Calculated properties

r2SCAN predicts that rock salt NbC (Fm$\bar{3}$m, no. 225) has a resistivity rise at 300 K of 0.40 % per K, a resistivity at 77 K of 3.0 μΩ cm, a resistivity of 8nm wire along best of three axes at 300 K of 28 μΩ cm, a current weighted mean free path at 300 K of 3.2 nm, a Drude lifetime at 300 K of 3.6 fs and an electronic thermal conductivity by Wiedemann Franz at 300 K of 31 W/(m K).